First-principles data

Compound, Symmetry, Case, Functional, Remark, Result, observed
ordered Mg0.5Hg0.5S, "R-3m, No. 166", "+1% biaxial strain in the (0001) plane, other dimensions held", DFT (r2SCAN), -, static dielectric constant κ 8.2, -
LaZrTaO6, P-31c, -, DFT (r2SCAN), -, cell volume per atom 14.4 Å^3/atom, -
Mg2CdSn2Te5, "R3m, No. 160", -, DFT (r2SCAN), -, m_h* (harmonic average over directions) 0.913 mₑ, -
Ba2Ir2CoRhB4, C222, -, PET-OMat-S (machine-learned potential), -, lowest zone-center optical phonon frequency (negative if imaginary) 66.29 cm⁻¹, -
CuIn2, R-3m, -, DFT (r2SCAN), without LO-TO splitting, highest Γ-point phonon frequency 161 cm⁻¹, -
Zr4TiGa, P4/mmm, -, PET-OMat-S (machine-learned potential), -, bulk modulus B_0 91 GPa, -
ordered W0.5Mo0.5Si, "P4mm, No. 99", -, PBEsol+DMFT, -, highest long-lived on-site d-electron moment in the paramagnetic (PM) phase 0.057 μ_B; maximum equal-time d-shell moment 1.704 μ_B; effective mass enhancement 1.040, -
YRhSi, "P4/nmm, No. 129", -, PBEsol+DMFT, -, highest long-lived on-site d-electron moment in the paramagnetic (PM) phase 0.049 μ_B; maximum equal-time d-shell moment 1.197 μ_B; effective mass enhancement 1.019, -
GaAl2PBi2, Imm2, -, PET-MAD-S 1.6 (machine-learned potential), -, lowest zone-center optical phonon frequency (negative if imaginary) 46.74 cm⁻¹, -
Ta2MoAlN2, "P4/nmm, No. 129", -, HSE03, -, DOS within ~0.4 eV of E_F 0.256 states/eV per atom, -
Mg3HgS4, P-43m, -, PBEsol+D3(BJ), -, calculated minimum direct band gap 1.915 eV, -
CaGeAs2O8, C2/m, -, MACE-MPA-0 (machine-learned potential), -, ΔH_f -1.83 eV atom⁻¹, -
BeZnGe2N4, "I-4, No. 82", -, DFT (r2SCAN), without LO-TO splitting, highest Γ-point phonon frequency 765 cm⁻¹, -
Mg3Y2Hf, "P4/mmm, No. 123", -, rSCAN, -, DOS within ~0.2 eV of E_F 0.918 states/eV per atom, -
Hg4ZnSe2Te3, "R3m, No. 160", -2% biaxial strain in the (11-20) plane, DFT-PBEsol, -, cell volume per atom 30.3 Å^3/atom, -
NbTi3C2Si2, Pmm2, -, HISS, -, calculated electronic band gap 0.00 eV, -
PtPdCd, "C2/m, No. 12", -, DFT-PBEsol, -, lowest zone-center optical phonon frequency (negative if imaginary) 88.45 cm⁻¹, -
Fe2Co, P-3m1, "+3% biaxial strain in the (0001) plane, other dimensions held", PBEsol+DMFT, -, highest long-lived on-site d-electron moment in the paramagnetic (PM) phase 2.411 μ_B; maximum equal-time d-shell moment 2.681 μ_B, -
VTaGe4, "C2/m, No. 12", at 20 GPa, TM, doubtful: the cell isn't fully relaxed, calculated electronic band gap 0.00 eV, -
K2AgIrCl6, P-3m1, +1% uniaxial strain along [1-100], DFT (r2SCAN), -, lowest zone-center optical phonon frequency (negative if imaginary) -29.85 cm⁻¹, -
MgGa2SnN4, "Pmm2, No. 25", -, DFT (r2SCAN), -, electron band mass 0.15 mₑ, -
Li2AlRhO4, "P2/m, No. 10", -, N12, -, lowest zone-center optical phonon frequency (negative if imaginary) 171.9 cm⁻¹, -
Ni2Ga2Al, P-3m1, -1% biaxial strain in the (0001) plane, DFT-PBEsol, -, lowest zone-center optical phonon frequency (negative if imaginary) 154.3 cm⁻¹, -
MgCuZn, "I4mm, No. 107", -, SCAN+rVV10, -, ΔH_f -0.14 eV atom⁻¹, -
Ba2PbSrO4, "P4/mmm, No. 123", -, hybrid DFT (HSE06), -, ΔH_f -2.16 eV atom⁻¹, -
K4NaLi3S2Se2, "Fmm2, No. 42", -, hybrid DFT (HSE06), doubtful: it includes the strain energy of another functional's geometry, mixing enthalpy with respect to P4mm K2Li2SSe and P4mm K2Na2SSe 14.32 meV atom⁻¹, -
PSF3, "Pmn21, No. 31", -, DFT (LDA), -, electron band mass 0.59 mₑ, -
ZnSeO4, "I41/a, No. 88", on the lattice of ZnMoO4, rVV10, -, lowest zone-center optical phonon frequency (negative if imaginary) -35.57 cm⁻¹, -
Sr2CuAl, R3m, -, hybrid DFT (HSE06), -, cell volume per atom 35.2 Å^3/atom, -
BaWO4, "I41/amd, No. 141", -, DFT-PBEsol, -, ΔH_f -2.67 eV atom⁻¹, "BaWO4 (tetragonal, I41/a): formation enthalpy -1634 kJ/mol"
Rb2LaBiTe4, "P2/m, No. 10", -, r2SCAN+SOC, -, cell volume per atom 40.5 Å^3/atom, -
Sn2TiSe4Te2, "C2/m, No. 12", at 6 GPa, DFT (LDA), -, lowest zone-center optical phonon frequency (negative if imaginary) 45.69 cm⁻¹, -